Computed values

Compound  Case  Theory  Average Be–N bond length over 3 bonds to the defect Be [Å]  Total spin moment m_spin [μ_B]
GaN  Be–Mn complex (Be_i–Mn_Ga), charge +1, Cs symmetry  r²SCAN  1.683  5